DFT results

Crystal	Symmetry	Method	Result
cubic SnPd4Sb12	Im-3, cubic	r2SCAN+rVV10	absorptive part of the interband relative permittivity at 0.5 eV 123; absorptive part of the interband relative permittivity at 0.75 eV 81; absorptive part of the interband relative permittivity at 1 eV 37; absorptive part of the interband relative permittivity at 1.25 eV 28; absorptive part of the interband relative permittivity at 1.5 eV 25; absorptive part of the interband relative permittivity at 2 eV 27
tetragonal In4Rh3Ru	P4/mmm, tetragonal	DFT (r2SCAN)	absorptive part of the interband relative permittivity at 3 eV 11; absorptive part of the interband relative permittivity at 5 eV 8.2